First-principles data

Calculations on V_O near the m-ZrO₂(001)/a-SiO₂ interface (5.9 Å from interface 2 on the m-ZrO₂ side, 3-fold Zr-coordinated site) with HSE06 (remark: one site in one model; shallow levels aren't counted) yield a lowest-formation-energy charge state at the VBM of monoclinic ZrO₂ of 2 e and a charge state of lowest formation energy, Fermi level at the CBM of monoclinic ZrO₂ of -2 e.